DFT results

AFQMC on cohesion (with the RPA's size correction) run on antifluorite beryllium carbide finished: AFQMC atomization energy per atom = 5.18 eV per atom, correlation share of E_coh = 26 %; vs measured: cohesive energy = 5.12 eV per atom (cubic, atomization energy from thermochemical data at 298 K)
r2SCAN run on 1:2 ordered perovskite barium calcium tantalate finished: bulk modulus B = 136 GPa